Q: What does HSE give for GeTiO3 (R-3) (remark: doubtful: it relaxed to a cell whose proportions differ from the given one's by over 8%)?
A: The calculated minimum direct band gap is 2.789 eV.